Simulation summary

At the a mean-field microkinetic model on optB88-vdW//rev-vdW-DF2 (worse than guessing on published processes) level, Ru deposition on an Ru(0001) substrate by thermal ALD with sequential exposures to Ru(C(CH2)3)(CO)₃ and N₂O (doses: 10 Pa for 2 s then 100 Pa for 10 s, with 5 s purges, tmm: trimethylenemethane) (remark: this model missed its lab check; the model has no sink for the precursor's carbon, so any that stays limits growth; unlimited, CVD-like growth from an endless supply of gas, with solid C favoured; the precursor alone deposits more if its residues can form a compound) shows a net Ru GPC at 400 °C of 5.2 atoms/nm².
According to a mean-field microkinetic model on rev-vdW-DF2 (worse than guessing on published processes), thermal ALD of RuSi on Ru/Si-terminated CsCl-type RuSi(110) from RuCp2, then SiH2I2 (doses: 10 Pa for 2 s then 100 Pa for 10 s, with 5 s purges) (remark: this model missed its lab check; growth from the precursor alone may be false; the model has no sink for the precursor's carbon, so any that stays limits growth; some by-products' volatility is assumed; no growth of RuSi, with solid SiC favoured; that may be false, as this functional puts deposition too far uphill) has a net Ru GPC at 100 °C of 0.00 atoms/nm², a net Si GPC at 100 °C of 0.00 atoms/nm², a net Ru GPC at 200 °C of 0.00 atoms/nm² and a net Si GPC at 200 °C of 0.00 atoms/nm².